Calculated properties

Ni2Ge3O8 (C2/m), (100) surface, 9.4 Å film
functional: DFT-PBEsol
ionization energy: 5.37 eV

Lu2ZrO5, slab model of the (001) surface, about 11 Å thick (on the ordered crystal's own axes), with Sc for the outermost Lu
functional: DFT-r2SCAN
ionization energy: 5.34 eV

MnPt2Se6, selenium-site phosphorus (P_Se) (next to 1 Mn and 2 Pt) in a sheet, 1 in 18
functional: HISS
remark: doubtful
ionization energy: 6.04 eV

InSb2S4F, antimony-site arsenic (As_Sb) (5-fold site) in a sheet, 1 in 8
functional: r²SCAN+D3(BJ)-ATM
remark: doubtful
ionization energy: 6.17 eV

ordered Cd0.25Zn0.75S (R3m, #160), (11-20)-oriented surface, 5.8 Å film
functional: DFT-PBEsol
ionization energy: 6.08 eV

ordered In0.5Al0.5As0.25Sb0.75 (P3m1, #156), (11-20)-oriented surface, 6.6 Å film
functional: EV93
ionization energy: 4.75 eV

BaSiF6 (R-3m, #166), (11-20)-oriented surface, 14.4 Å film
functional: DFT-HSE06
ionization energy: 10.35 eV

PtSnS (Pca21), (100) surface, 12.2 Å film
functional: DFT-HSE06
ionization energy: 4.98 eV

ordered Mg0.4Zn0.6S0.8Se0.2 (Imm2, #44), (010)-oriented surface, 7.8 Å film
functional: DFT-HSE06
ionization energy: 6.67 eV

Ta2TiO6 (P4_2/mnm, #136), (001)-oriented surface, 8.9 Å film
functional: r²SCAN+rVV10
ionization energy: 4.39 eV

RbHgTlCl6 (P312, #149), (11-20)-oriented surface, 13.6 Å film
functional: DFT-r2SCAN
ionization energy: 7.74 eV

MgCN2 (R-3m), (11-20) surface, 8.2 Å film
functional: MGGAC
ionization energy: 5.69 eV

CaP4 (P2_1/c, #14), (010)-oriented surface, 5.2 Å film
functional: DFT-PBEsol
ionization energy: 5.15 eV

Sr4O3F2 (C2/m, #12), (010)-oriented surface, 3.6 Å film
functional: HSEsol
ionization energy: 4.16 eV

RbHgF2Br (P2_1/m, #11), (110)-oriented surface, 11.7 Å film
functional: DFT (LDA)
ionization energy: 6.64 eV

RbBa2TaO5 (Immm, #71), (100)-oriented surface, 8.1 Å film
functional: DFT-PBEsol
ionization energy: 3.53 eV

Ba2SeTe (R-3m), (11-20) surface, 14.3 Å film
functional: PBEsol+D3
ionization energy: 3.68 eV

LaRhAsF (P4/nmm, #129), (101)-oriented surface, 3.6 Å film
functional: DFT-HSE06
ionization energy: 3.99 eV

ordered Ga0.4Al0.6As0.8Sb0.2 (Imm2, #44), (010)-oriented surface, 8.2 Å film
functional: HISS
ionization energy: 5.55 eV

Pb4SnTe5 (I4/mmm, #139), (001)-oriented surface, 16.0 Å film
functional: HSEsol
ionization energy: 4.63 eV

B4CO4 (I-4, #82), (110)-oriented surface, 12.1 Å film
functional: DFT-r2SCAN
ionization energy: 7.22 eV

Pb4O2SBr2 (C2/m), (010) surface, 4.1 Å film
functional: DFT-HSE06
ionization energy: 5.63 eV

CuZnGaSe3 (Cm), (010) surface, 7.9 Å film
functional: MS1
ionization energy: 5.18 eV

ordered Cd0.2Hg0.8Se0.4Te0.6 (I-4m2, #119), (100)-oriented surface, 4.5 Å film
functional: AM05
ionization energy: 5.15 eV